Calculated properties

LuSi (Cmcm), 0.2 at.% excess Lu
functional: PBEsol + dilute-defect thermodynamics
remark: the same calculation in r2SCAN missed its lab check on diffusion in compounds; a lower path may exist
effective activation energy at 300 °C of diffusion by the Si antisite-vacancy pair, formation plus migration (along c): 11.59 eV

TiSi (Pnma), Si-rich by 0.2 at.%
functional: RPBE + dilute-defect thermodynamics
remark: the same calculation in r2SCAN missed its lab check on diffusion in compounds; a lower path may exist
effective activation energy at 300 °C of diffusion by the Si antisite-vacancy pair, formation plus migration (along b): 2.51 eV